| crystal | case | functional | shortest bond from adsorbate C to surface Co [Å] | shortest bond from adsorbate C to surface Al [Å] | C-H bond length within the adsorbate [Å] | C-C bond length within the adsorbate [Å] |
|---|---|---|---|---|---|---|
| C₂H₂(ads) on (Al,Co)-terminated CoAl(110) with AlCl(ads) already present at 4.4 nm⁻² | 0.91 nm² cell | rev-vdW-DF2 | 2.03 | 2.05 | 1.10 | 1.37 |